Task: estimate the optB88-vdW result for a (010)-oriented surface of YScMn2CSi2 [Cm] (3.7 Å slab).
Answer: WF 3.66 eV

Task: estimate the r2SCAN result for V substituting for Ta in A15 Ta3Au [Pm-3n] (1 in 24).
Answer: lattice parameter a 5.199 Å, average of the 14 shortest interatomic distances from the doping site 3.003 Å and atomic volume change ΔΩ/Ω0 -0.683 %

Q: What does r2SCAN give for a (001)-oriented surface of Y2ZrAs3 [I4/mmm] (16.8 Å slab)?
A: The electronic DOS in a window of about ±0.2 eV centered on the Fermi energy is 0.321 states/eV per atom.

Q: What does PBEsol give for a La dopant on an Y site in YRhZn4 [F-43m] (1-in-4 replacement)?
A: The ΔE_sub is 0.87 eV.

Q: What does PBEsol give for the neutral H interstitial in Co3Ni [P63/mmc] (24-atom cell, Co-rich growth conditions)?
A: The E_f is -0.03 eV.

Q: What does r2SCAN give for the (100) surface of NaLi2CrO4 [I-42m] (7.5 Å film)?
A: The surface energy per unit area is 0.79 J m⁻².

Task: estimate the PBEsol result for neutral Mo on the Ir site in WMoRu4Ir2 [Amm2] (32 atoms/cell).
Answer: electronic DOS in a window of about ±0.4 eV centered on the Fermi energy 0.764 states/eV per atom

Q: What does r2SCAN give for V substituting for Mo in TiMoC [I41md] (1 in 10)?
A: The electronic DOS in a window of about ±0.4 eV centered on the Fermi energy is 0.600 states/eV per atom.

Q: What does PET-OMat-S (machine-learned potential) give for a C dopant on a N site (site 1 of 5) in InAl5N5As [P3m1] (1-in-15 replacement)?
A: The ΔE_sub is 2.22 eV.

Task: estimate the PBEsol+DMFT result for an ultrathin sheet of HfZrVS6 [P312] (1L nanosheet).
Answer: largest local d moment surviving at long times in the paramagnet 1.107 Bohr magnetons, max. instantaneous d moment 1.886 Bohr magnetons and quasiparticle mass renormalization 2.147

Task: estimate the MS-PBEl result for a Ge dopant on an In site in Ti3Ir4In [P4/mmm] (1-in-4 replacement).
Answer: electronic DOS in a window of about ±0.4 eV centered on the Fermi energy 0.555 states/eV per atom

Task: estimate the PBEsol result for a (010)-oriented surface of B4P2AsSb [Cm] (5.0 Å slab).
Answer: surface energy per unit area 1.50 J m⁻²

Q: What does PBEsol give for Ge3SeTe2 [P3m1]?
A: The formation enthalpy is -0.15 eV/atom.

Q: What does PBEsol give for a vanadium dopant on a Sn site (6-fold site) in Pt2Sn3 [P63/mmc] (V doping level: 16.7%)?
A: The electronic DOS in a window of about ±0.4 eV centered on the Fermi energy is 0.558 states/eV per atom, the spin polarization near the Fermi level is 21.47 %, the net spin magnetic moment per cell is 1.172 Bohr magnetons and the largest atomic spin magnetic moment is 1.497 Bohr magnetons.

Q: What does DD-r2SCANH give for MgZrTiO5 [Cm]?
A: The theoretical maximum bandgap in the neighbourhood of the Fermi energy is 5.542 eV and the theoretical ε(lowest unoccupied) − ε(highest occupied) is 5.542 eV.

Q: What does PBEsol give for Fe5Pt4Ni [Pmmm]?
A: The magnetic moment is 1.61 μB/atom.

Task: estimate the r2SCAN result for a Mg dopant on an Ag site (site 1 of 2) in Pt3Ag4 [R3] (1-in-16 replacement).
Answer: lattice parameter a 7.514 Å, c-axis lattice parameter 6.979 Å, average of the 12 shortest interatomic distances from the doping site 2.836 Å and atomic volume change ΔΩ/Ω0 -0.101 %

Q: What does PBEsol+DMFT give for a Mo dopant on a Mn site in Heusler Co2MnGa (1-in-8 replacement)?
A: The largest local d moment surviving at long times in the paramagnet is 3.374 Bohr magnetons and the max. instantaneous d moment is 3.569 Bohr magnetons.

Q: What does r2SCAN give for CoNi2Sn4 [R-3m]?
A: The lattice parameter a is 4.063 Å and the c-axis lattice parameter is 26.66 Å.

Task: estimate the r2SCAN+SOC result for MoCu3Te4 [P-43m].
Answer: electronic DOS in a window of about ±0.4 eV centered on the Fermi energy 0.709 states/eV per atom

Q: What does LDA give for a (110)-oriented surface of La3Pd2Au3 [Cmcm] (7.7 Å slab)?
A: The electronic DOS in a window of about ±0.2 eV centered on the Fermi energy is 0.682 states/eV per atom.

Q: What does PBEsol give for a (11-20)-oriented surface of KGdS2 [R-3m] (4.0 Å slab)?
A: The electron affinity χ is 2.94 eV.

Q: What does BEEF-vdW give for a Bi dopant on a Sn site (4-fold site) in La2Rh4GaSn3 [C222] (1-in-9 replacement)?
A: The electronic DOS in a window of about ±0.4 eV centered on the Fermi energy is 0.708 states/eV per atom.

Task: estimate the HISS result for TaMoRuPt [Pmmm].
Answer: V/N 15.1 Å³ per atom

Q: What does vdW-DF3-opt2 give for a (110)-oriented surface of Sc2PdAg [P4/mmm] (7.0 Å slab) (remark: doubtful: it includes the strain energy of another functional's geometry)?
A: The surface energy per unit area is 1.34 J m⁻².

Task: estimate the BEEF-vdW result for neutral Si on the Ge site (4-fold site) in Sn2Ge3SiN8 [Imm2] (28-atom supercell, referenced to the pure elements) (remark: doubtful: it includes the strain energy of another functional's geometry).
Answer: E_f -1.89 eV

Q: What does HSE06 give for a (110) film of Zr2Al3 (about 9 Å thick ({210} on the underlying cubic axes))?
A: The WF is 3.64 eV.

Task: estimate the HSE06 result for NiSn4 [P4/nbm].
Answer: electronic DOS in a window of about ±0.2 eV centered on the Fermi energy 0.436 states/eV per atom

Task: estimate the HSE06 result for a (11-20)-oriented surface of IrO3 [R-3c] (4.8 Å slab).
Answer: electronic DOS in a window of about ±0.2 eV centered on the Fermi energy 0.340 states/eV per atom

Task: estimate the BEEF-vdW result for a (100)-oriented surface of Pb2Sn2SeTe3 [C2/m] (7.3 Å slab) (remark: doubtful: it includes the strain energy of another functional's geometry).
Answer: surface energy per unit area 0.52 J m⁻²

Q: What does PBEsol give for a (0001) surface slab of Mn2Ga2Si (approximately 10 Å thick, indexed in the ordered unit cell, with Al on the outermost Ga sites)?
A: The magnetic moment is 0.70 μB/atom.

Q: What does r2SCAN-L give for Hf3Si2 [P4/mbm]?
A: The electronic DOS in a window of about ±0.4 eV centered on the Fermi energy is 0.647 states/eV per atom.